{"formula": "3C-SiC", "case": "Cu_Si defect, charge state 0, 3 unpaired spins", "xc": "HSE06 (partly with r2SCAN force constants) + T-matrix and Boltzmann transport", "remark": "the same calculation in r2SCAN missed its lab check; leaves out scattering by the defect's spin or reorientation; may not be converged in the phonon mesh; from a small supercell, whose images affect the defect strongly", "defect density required to reduce the lattice thermal conductivity by 10% at 300 K [cm^-3]": 2.8e+18, "defect density required to reduce the lattice thermal conductivity by 50% at 300 K [cm^-3]": 6.8e+19}